Calculated properties

[r²SCAN] Ag3Zn6GaB2O12 [I222]: average distance between Ga and its 4 nearest neighbours = 1.844 angstrom
[r2SCAN+D3(BJ)] La3Ru2Zn9 [C2/m], Ca substituting for La (CaLa) (17-fold site), substituted fraction x = 1/6: ΔE_sub = 0.6 eV
[PBEsol] CoAs2O6 [P-31m], (10-11) slab, 6.1 Å thick film (remark: not the ground state): maximum local spin moment = 2.455 μB
[r²SCAN] Sc2Zn2Sn [P4/mbm], (100) slab, 10.2 Å thick film: γ_surf = 1.3 J/m2
[r²SCAN] Ga2AlB3As6 [P1], Te substituting for As (TeAs) (site 5 of 6), substituted fraction x = 1/24: ΔE_sub = 1.7 eV
[PBEsol] Hf2CrRh [P4/mmm]: aggregate compressional wave velocity VP = 4.548 km s⁻¹, transverse wave speed cT in a polycrystalline solid = 2.359 km s⁻¹, Debye temperature from elastic constants = 309.7 K
[MS-B86bl] SiGe [P4122], neutral Si-on-Ge antisite, 64-atom cell: computed maximum gap around the Fermi energy = 0.675 eV, computed ε(lowest unoccupied) − ε(highest occupied) = 0.675 eV; vs experimental value: Si0.5Ge0.5 (alloy, amorphous): optical gap = 1.45 eV (film, hydrogenated a-Si,Ge:H, about 50 at.% Ge, glow discharge, Tauc plot)
[r²SCAN] TaRu5Si4, thin (101)-oriented layer, with a thickness of about 9 Å, orientation given in the ordered crystal's own axes: workfunction = 4.6 eV
[PBEsol] Cd2HgS2Se [Cmc21] (remark: without LO-TO splitting): highest phonon wavenumber at q = 0 (without LO–TO splitting) = 284 cm⁻¹
[r²SCAN] YCoSi [P4/nmm]: volume = 18 Å³ per atom
[PET-OMat-S (machine-learned potential)] PtAu [P4/nmm], (100) slab, 11.2 Å thick film: γ_surf = 1.4 J/m2
[HSE06] AgAlSiTe3Se [P1]: ρ_calc = 5.013 g/cc, average nearest-neighbor distance = 2.474 angstrom, lattice constant a = 6.052 angstrom, b = 6.148 angstrom, c lattice constant = 6.964 angstrom, average distance between Te and its 3 nearest neighbours = 2.654 angstrom